First-principles data

compound; case; theory; remark; result
BCl3 adsorbate on a fluorinated m-ZrO2(-111) slab, 18.0 F atoms/nm²; adsorbed without dissociation, 0.75/nm²; HSE06-D3//r2SCAN+rVV10; "not checked against measurements; the surface is metastable, as it has a lower form; a bond of the surface opens"; binding energy to the surface (negative if bound) -0.45 eV
H loss from Mo(N(CH3)2)4* to give Mo(CH3NCH2)(N(CH3)2)3* and H* on Mo(110) in the presence of 11.4 O adatoms per nm²; cell cross-section 1.75 nm^2; rev-vdW-DF2; "this method missed its lab check on clean surfaces' barriers; includes a transfer of charge that depends on the cell, and is probably overstated; an adsorbed state may be short-lived; it may split as it lands; the layer has a lower arrangement that the search missed"; activation energy from the adsorbed reactant 0.66 eV